Simulation summary

DFT (r2SCAN) gives alpha-Na$_2$Si$_2$O$_5$ a total magnetic moment per atom of 0.00 μ_B/atom. r²SCAN+rVV10 predicts that the (012) K$_4$Pd$_2$TeSe$_2$S surface in #25 (remark: may be polar) has a surface energy of 0.48 J m-2. DFT (r2SCAN) gives the (130) SrLa$_4$Pb$_2$GeBi surface in #12 (remark: perhaps lowered by a distortion) a surface energy of 0.83 J m-2. DFT (r2SCAN) predicts that Li$_3$Lu$_6$Ag$_3$Mg$_{20}$S$_{32}$ in #155 has a total magnetic moment per atom of 0.00 μ_B/atom. r²SCAN+U predicts that CrTiVO$_6$ in #7 has a largest local moment of 2.33 Bohr magnetons, a volume magnetization μ$_{0M}$ of 0.00 T and an energy of the lowest non-ferromagnetic order relative to the ferromagnetic state of -1 meV per magnetic atom. DFT (r2SCAN) gives the (121) Cu$_3$AlGeS$_5$ surface in #1 (remark: may be polar) a surface energy of 0.55 J m-2. DFT (r2SCAN) predicts that Mn$_2$GeN$_3$ in #36 has a largest local moment of 3.46 Bohr magnetons, a volume magnetization μ$_{0M}$ of 0.00 T, a magnitude of the spin polarization at the Fermi level of 0.00 % and an energy of the lowest non-ferromagnetic order relative to the ferromagnetic state of -174 meV per magnetic atom. r²SCAN+D4 gives ordered GaTe$_{0.5}$Se$_{0.5}$ in #186 a shear modulus of 17 GPa and a modulus of elasticity of 42 GPa. r²SCAN+U predicts that anatase TiO2 in I41/amd has a total magnetic moment per atom of 0.00 μ_B/atom. Boltzmann equation in r²SCAN, with Zn's mass set to 24.3 gives ZnPd3O7 in R-3 (temperature: 300, mass of: Zn, mass: 24.3) an average lattice thermal conductivity at 300 K (BTE, r2SCAN) with the atomic mass of one element changed of 48.09 W m-1 K-1, a r2SCAN Boltzmann-transport lattice thermal conductivity κ$_l$ along the best-conducting direction at 300 K after mass substitution on one element of 67.08 W m-1 K-1, a κ$_{lat}$ along the lowest-conductivity axis (T = 300 K, BTE, r²SCAN, mass of one atomic species changed) of 10.11 W m-1 K-1, a κ$_{lat}$ anisotropy ratio (max/min) at 300 K from the r2SCAN phonon BTE with mass substitution on a single element of 6.63, an orientationally averaged lattice thermal conductivity κ$_l$ at 300 K with monoisotopic elements and mass substitution on one species (Peierls–Boltzmann equation, r2SCAN) of 50.22 W m-1 K-1 and a mean relative phonon linewidth at 300 K (BTE, r2SCAN, one element's mass changed) of 0.60 %. hybrid DFT (HSE06) predicts that LiGeB$_6$ in #64 has a computed E$_g$ of 2.60 eV. DFT (r2SCAN) gives TiWIr$_2$Pt$_2$Zn$_2$ in #115 a volume per atom of 14.5 Å³ per atom. DFT (r2SCAN) predicts that Ti$_2$NbWC$_4$ in #65 has an E$_f$ of -0.68 eV per atom. DFT (r2SCAN) gives Nb$_6$InBi in #200 (remark: the magnetic order is undecided) a largest local moment of 0.06 Bohr magnetons, a volume magnetization μ$_{0M}$ of 0.05 T, a magnitude of the spin polarization at the Fermi level of 9 % and an energy of the lowest non-ferromagnetic order relative to the ferromagnetic state of 0.4 meV per magnetic atom. r²SCAN+rVV10 gives PtSe$_4$ in #14 an E$_f$ of -0.20 eV per atom. hybrid DFT (HSE06) gives ZnThN$_2$ in #123 a volume per atom of 13.5 Å³ per atom. DFT (r2SCAN) gives TaMo$_2$N in #129 an E$_f$ of -0.65 eV per atom. DFT (r2SCAN) predicts that Pd$_2$Al$_2$GeSi in #62 has an E$_f$ of -0.47 eV per atom. r²SCAN+U gives VO$_2$ in #129 a total magnetic moment per atom of 0.00 μ_B/atom. AMSET without the carriers' screening of phonons (r²SCAN's bands fitted to HSE06's, with spin-orbit coupling) predicts that Cu$_2$SiTe$_2$Se in #36 has a relative contribution of polar optical phonons to electron scattering in the pure crystal at 600 K of 61 %, an AMSET n-type PF_best/PF_worst at 600 K and the optimal doping for the best axis of 1.7, a maximum n-type power factor along the best axis at 600 K (AMSET) of 25.8 μW/(cm K²), an electrical conductivity σ calculated with AMSET for 10¹⁹ cm⁻³ electron doping at 600 K of 73 S/cm and an electron mobility at n = 10¹⁹ cm⁻³ and 600 K (AMSET) of 46 cm²/Vs. r²SCAN+U predicts that V$_2$Si$_2$O$_7$ in #162 has a volume per atom of 12.3 Å³ per atom. DFT (r2SCAN) gives stannite-type Cu$_2$ZnGeTe$_4$ a volume per atom of 27.2 Å³ per atom. DFT (r2SCAN) gives Li$_4$RhPd$_6$P$_6$ in #229 a total magnetic moment per atom of 0.00 μ_B/atom. HSE06+D3 gives YBiTiO5 in Pnma a volume per atom of 13.7 Å³ per atom. DFT (r2SCAN) gives NiZnAl$_4$ in #123 (without spin polarization) a volume per atom of 14.4 Å³ per atom. DFT (r2SCAN) predicts that the (102) Si$_2$C surface in #96 (remark: may be polar) has a surface energy of 1.79 J m-2. HSE06+D3 gives HfCl$_2$ in #194 a total magnetic moment per atom of 0.00 μ_B/atom. Boltzmann equation in r²SCAN+U gives NaMoO$_2$ in #166 (temperature: 300) a mean phonon Γ/ω (r2SCAN+U, 300 K) of 1.3 % and a wave-like tunneling fraction of the lattice thermal conductivity at 300 K from the Boltzmann transport equation with r2SCAN+U of 0.99 %. strained cells' stresses (r²SCAN+rVV10) gives CdSb$_2$ in #33 a longitudinal modulus used as AMSET input of 62 GPa. DFT (r2SCAN) predicts that Y$_3$Pt$_3$InSb$_2$ in #44 has a B$_0$ of 101 GPa. r²SCAN+rVV10 gives Cs$_5$SnP$_3$ in #14 a volume per atom of 36.7 Å³ per atom. hybrid DFT (HSE06) predicts that ordered BeSe$_{0.5}$S$_{0.5}$ in #31 has a computed minimum direct band gap of 3.48 eV.